{"compound": "bare Cu(100) vs. a-SiO2 (4.1 OH/nm²)", "system": "initial uptake of HfCl4 after the inhibitor (dimethylamino)trimethylsilane (100 Pa; a layer with a one-molecule gap in each cell wherever it stays), p_precursor = 10 Pa", "method": "transition-state theory on optB88-vdW//r2SCAN+rVV10 (no better than guessing on published processes)", "remark": "r2SCAN+rVV10 missed its lab check on sticking probabilities; first steps on ideal surfaces, not a film's selectivity; one patch of a glass that a learned potential made; the limits are for a further step that takes 1 s or no time; the slab has a lower form; this approach missed its lab check on selectivity; uptake on Cu(100) is rough; uptake on SiO2 may be too high", "lower bound on log10(r_uptake on Cu(100) / r_uptake on SiO2) at 150 °C": -5.5, "lower bound on log10(r_uptake on Cu(100) / r_uptake on SiO2) at 250 °C": -6.8, "upper estimate of log10 of the uptake rate on Cu(100) relative to SiO2 at 150 °C": 0.4, "upper estimate of log10 of the uptake rate on Cu(100) relative to SiO2 at 250 °C": 1.0}